When NdFeSi (neodymium iron silicide) [P4/nmm] is calculated with DFT-r2SCAN, the net moment of the non-4f electrons is 0.00 μB per formula unit.
We ran DFT-r2SCAN on SmCr₂B₆ (samarium chromium boride) [Immm] and found that its net moment of the non-4f electrons is 0.00 μB per formula unit.
When SmCo₄B₄ (samarium cobalt boride) [P4₂/n] is calculated with DFT-r2SCAN, the net moment of the non-4f electrons is 0.00 μB per formula unit.
When SmMn₂O₅ (samarium manganese oxide) [Pbam] is calculated with r2SCAN+U, the net moment of the non-4f electrons is 0.00 μB per formula unit.
We ran r2SCAN+rVV10 on Cs3Dy3PaS8 [R-3m] and found that its net moment of the non-4f electrons is 0.00 μB per formula unit.
When TbCu(SO4)(OH)3 [Pnma] is calculated with r2SCAN+U, the net moment of the non-4f electrons is 1 μB per formula unit and the magnetization excluding 4f moments is 0.085 T.
We ran DFT-r2SCAN on intermetallic NdFe₄Al₈ [I4/mmm] and found that its net moment of the non-4f electrons is 7.38 μB per formula unit, its magnetization excluding 4f moments is 0.44 T and its spin polarization P at E_F (%, excl. 4f moments) is -40.
When Dy₃NiSi₂ (dysprosium nickel silicide) [Pnma] is calculated with DFT-r2SCAN, the net moment of the non-4f electrons is 0.87 μB per formula unit, the magnetization excluding 4f moments is 0.078 T and the spin polarization P at E_F (%, excl. 4f moments) is 11.
We ran DFT-r2SCAN on Ti₂Cu₂Nd₂Ba₂O₁₁ [P4/mmm] and found that its net moment of the non-4f electrons is 0.00 μB per formula unit.
When TmCo₁₂B₆ (thulium cobalt boride) [R3̄m] is calculated with DFT-r2SCAN, the net moment of the non-4f electrons is 9.57 μB per formula unit, the magnetization excluding 4f moments is 0.61 T and the spin polarization P at E_F (%, excl. 4f moments) is -31.
We ran r2SCAN+U on Er₅V₂O₁₂ (erbium vanadium oxide) [P1̄] and found that its net moment of the non-4f electrons is 0.00 μB per formula unit.
When DyCuTe₂O₆Cl [P2₁/c] is calculated with DFT-r2SCAN, the net moment of the non-4f electrons is 0.00 μB per formula unit.
We ran DFT-r2SCAN on Ho₅Ir₂O₁₂ (holmium iridium oxide) [C2/m] (remark: 4f levels left out) and found that its net moment of the non-4f electrons is 3 μB per formula unit, its magnetization excluding 4f moments is 0.14 T and its spin polarization P at E_F (%, excl. 4f moments) is -100.
When Sr2Pb2SmCu3O8 [P4/mmm] is calculated with DFT-r2SCAN, the net moment of the non-4f electrons is 0.00 μB per formula unit.
We ran r2SCAN+rVV10 on Tl₃Sm₃NpS₈ (thallium samarium neptunium sulfide) [R3̄m] and found that its net moment of the non-4f electrons is 0.00 μB per formula unit.
When DyZrSb (dysprosium zirconium antimonide) [I4/mmm] is calculated with r2SCAN+rVV10, the net moment of the non-4f electrons is 0.00 μB per formula unit.